At the r²SCAN+rVV10 level, potassium manganese zirconium selenide (KMnZrSe<sub>3</sub>) (Cmcm, no. 63) shows a Mn NQCC (absolute value) of 26.5 MHz, a position of the highest-frequency peak in the manganese NQR spectrum of 7.83 MHz, an electric field gradient (EFG) V<sub>zz</sub> at zirconium nuclei of 1.70 ×10²¹ V/m², a zirconium electric field gradient (EFG) asymmetry parameter of 0.37, a Zr NQCC (absolute value) of 7.22 MHz and a position of the highest-frequency peak in the zirconium NQR spectrum of 2.11 MHz.
At the r2SCAN level, manganese iron iridium germanide (MnFeIrGe) (Pmn2<sub>1</sub>, no. 31) shows a net spin moment of 0.00 μB/atom.
According to r²SCAN shifted to the HSE06 gap, Ba<sub>3</sub>Te<sub>2</sub>O<sub>9</sub> (P6<sub>3</sub>/mmc, no. 194) has a refractive index in the long-wavelength limit of 1.88, an ion-clamped dielectric constant of 3.55, a real part of the complex refractive index at 589 nm of 1.91, a static electronic birefringence of 0.009, a birefringence at 589 nm of 0.009 and a V-number of 43.
At the r2SCAN level, the Ca-Ni-In compound Ca<sub>2</sub>Ni<sub>16</sub>In (R3m, no. 160) shows an electric field gradient (EFG) V<sub>zz</sub> at indium nuclei of 4.79 ×10²¹ V/m², an indium electric field gradient (EFG) asymmetry parameter of 0.00, an In NQCC (absolute value) of 89.4 MHz and a position of the highest-frequency peak in the indium NQR spectrum of 14.9 MHz.